DFT results

[FeF(H$_{2}$O)$_{5}$]⁺ + F⁻ ⇌ [FeF$_{2}$(H$_{2}$O)$_{4}$] + H$_{2}$O in water
functional: PBE0-D3(BJ)/SMD//B3LYP-D4 with 12 explicit outer waters
remark: the same calculation in ωB97M-V/SMD missed its lab check; the method's mean absolute error on like measurements is 2.2 log units
log10 K$_{assoc}$ at T = 25 °C: 0.1

As dangling bond (backed by two Ga and one As) near the interface of Al2O3 on As-terminated GaAs(001), 1.2 Å into the GaAs from interface 1, the upper As-terminated (001) face of GaAs against Al2O3, total charge +1, reaction: As-H + H on an anion → bare As + H2
functional: r2SCAN meta-GGA
remark: one path at one site in one model; the H2 is bound to the site; an end point may not be fully relaxed; more than one step, with one saddle converged; the path dips below its start; only H's modes are counted; not checked against measurements
ZPE correction to the forward barrier (H): -0.160 eV
change in forward barrier height due to zero-point energy, deuterated: -0.113 eV
ΔE$_{ZPE}$,rev (H): 0.001 eV
ZPE(transition state) − ZPE(final state) for deuterium: 0.001 eV
ZPE(final state) − ZPE(initial state), H isotope: -0.161 eV
reaction ZPE change, products minus reactants, with D: -0.114 eV

gas-phase reaction MoOBr3 + H2 → Mo(O)HBr2 + HBr
functional: ωB97M-V//PBE0-D3(BJ)
remark: not checked against measurements
ΔH(298 K) of reaction: 81.1 kJ mol⁻¹
Gibbs free energy of reaction at 298 K and 1 bar: 73 kJ mol⁻¹
Gibbs free energy of reaction at 500 K and 1 bar: 66 kJ mol⁻¹
Gibbs free energy of reaction at 700 K and 1 bar: 60 kJ mol⁻¹

amorphous In-Ga-Zn oxide (In:Ga:Zn = 3:1:1), Zn atom (neighbours O at 1.91, 1.99 and 2.00 Å; H at 1.62 Å; nearest metal In at 3.01 Å; 1.62 Å from the defect) at an O vacancy holding one H (charge -1; as H on metal; the missing O was bonded to 2 In and 1 Zn; nearest metals Ga at 1.1 Å, Zn at 1.8 Å, Zn at 2.0 Å, In at 3.3 Å and Zn at 3.4 Å)
functional: LAK ΔSCF on r²SCAN geometries
remark: not checked against measurements; a learned potential made the glass; it may ionize in a larger cell; metals trap two of the electrons, and in HSE06 such forms are almost never as stable as charge +1; without the cell's charged background, about 0.2 eV higher per unit of positive charge
Zn 2p binding energy relative to the average for zinc in the defect-free film: -0.08 eV

gaseous Co(NO), name: nitrosylcobalt
functional: ωB97M-V//ωB97X-D3(BJ)
remark: a ground state's spin is unsure; spin-contaminated; lacks the spin-orbit correction
GS spin multiplicity: 1

subsurface O_i beneath Al/Rh-terminated RhAl(110), 5.3 O/nm² adlayer (4 per cell), weakest-bound atom placed in its most stable position at most 2.15 Å beneath the surface, all others adsorbed
functional: BEEF-vdW on rescaled rev-vdW-DF2 geometries
remark: the same calculation in rev-vdW-DF2 missed its lab check on pure metals
relative energy vs. surface O: 2.20 eV

amorphous SiBCN with 8% H (modelled as Si28B24N54C8H10), reaction B-C + NH3 → B-NH2 + H-C of one molecule with one B-C bond, mean over 3 typical bonds
functional: PBE0-D3(BJ) on r²SCAN+rVV10 geometries
remark: barely checked against measurements; the glass is a bond-switching model; this glass's gap and easiest reactions may be those of defects; probably about 0.2 eV too low, to judge by coupled cluster on molecules; at some sites it includes the molecule's move from another atom, where it may react more easily
activation energy E$_{a}$ from the lowest-energy pre-reaction state at the bond: 2.72 eV

CoCl$_{2}$(10$\bar{1}$4), reaction CoBr2* → Co vacancy + CoBr2(g) at a top Co atom (originally bonded to 5 Cl), simulation cell with a 1.49 nm² cross-section parallel to the surface
functional: r²SCAN+rVV10
remark: not checked against measurements
energy change on desorption of the etch product: 2.83 eV

amorphous Ta2O5, reaction Ta-O + H2 → Ta-H + H-O of one molecule with one Ta-O bond, at one 1.95 Å bond picked as typical, with the attacked Ta bonded to 6 O, and the leaving O to 2 Ta at an angle of 145° to the bond
functional: r²SCAN on r²SCAN+rVV10 geometries
remark: barely checked against measurements; a learned potential made the glass; other bonds change too; probably about 0.2 eV too low, to judge by coupled cluster on molecules; the search is unsure in glasses with a metal; reducing the cations instead may be far more favourable; the attacked bond doesn't fully break; a higher saddle may lie on the way; the search may have missed a lower form
TS energy (relative to the isolated molecule and bare glass): 1.60 eV
activation energy E$_{a}$ from the lowest-energy pre-reaction state at the bond: 0.69 eV

Al(111) + 1.2 H/nm² (adsorbed on the bare surface), simulation cell with a 0.83 nm² cross-section parallel to the surface
functional: r²SCAN+rVV10
remark: from a provisional projection
mean ICOHP in the starting surface of the aluminum–aluminum back bonds that remain intact, surface Al subsequently bonded to 1 added H: -1.97 eV
back-bond strength as mean ICOHP after modification, intact Al–Al bonds of surface Al bonded to 1 added H: -1.80 eV

gaseous SiF, name: fluorosilylidyne radical
functional: r²SCAN-D4//ωB97X-D3(BJ)
remark: not checked against measurements
vertical IP: 7.66 eV
electron affinity at the fixed neutral geometry: 0.97 eV
vertical detachment energy (VDE) of the anion: 1.10 eV

the gas-phase ion-pair formation e⁻ + VO(OH)3 → VO(OH)2⁺ + OH⁻ + e⁻
functional: B2GP-PLYP-D3(BJ)//ωB97X-D3(BJ)
remark: not checked against measurements
thermochemical onset at 0 K: 10.92 eV

interstitial H near the interface of amorphous Al2O3 on amorphous InGaZn4O7, 2.1 Å into the amorphous InGaZn4O7 from interface 2, bonded to 1 O at charge +1, bonded to 1 O at charge -1, Fermi level at the VBM of amorphous InGaZn4O7, against H2 molecules
functional: HISS
remark: one site in one model; not checked against measurements
formation energy, charge state +1: -3.14 eV

thermal ALD of Ir on Ir(111) from Ir(acac)(CO)2, then O3, then H2, doses: 10 Pa for 2 s then 100 Pa for 10 s then 100 Pa for 10 s, with 5 s purges, acac: acetylacetonate
functional: a mean-field microkinetic model on optB88-vdW//rev-vdW-DF2 (worse than guessing on published processes)
remark: this model missed its lab check; the model has no sink for the precursor's carbon, so any that stays limits growth
minimum ALD-window substrate temperature (50–400 °C scanned): 150 °C

Al,F-codoped monoclinic Hf$_{0.5}$Zr$_{0.5}$O$_{2}$ (P21/c) with Al on 12.5% of cation sites and F on 6.25% of anion sites, no applied stress, one SQS realization with cell contents Hf$_{14}$Zr$_{14}$Al$_{4}$O$_{60}$F$_{4}$
functional: HSE06 hybrid DFT
mean static dielectric constant at fixed strain: 17.7
ε$_{min}$^S (static, smallest principal value): 15.0
intermediate principal clamped static permittivity ε^S: 18.2
highest principal component of the static clamped-strain permittivity: 19.7

Si(100)-(2×1) surface made up of H–Si–Si–NH$_{2}$ dimers with all NH$_{2}$ groups on one side of the row, band of the antisymmetric deformation of CH3 bonded to Si (6 modes per cell) at the reacting site after the step N-H* + SiMe3(NMe2) → N-SiMe3* + HNMe2, cell covering 1.2 square nanometres
functional: DFT (PBEsol)
remark: not checked against measurements; the product may have lower forms
per-cell infrared absorption intensity for light polarized normal to the surface: 9.4 km/mol